At the HISS level, an O vacancy with added H near the interface of amorphous Al2O3 on amorphous InGa3Zn2O8 (1.2 Å into the amorphous Al2O3 from interface 1) (remark: one site in one model; shallow levels aren't counted; the passivant doesn't stay bonded at the defect; includes a wider rearrangement of the stack; its depth differs with its charge) shows a thermodynamically stable charge state with EF at the valence band maximum of amorphous InGa3Zn2O8 of 3 e and a stable defect charge for the Fermi level at the bottom of the conduction band of amorphous InGa3Zn2O8 of 1 e.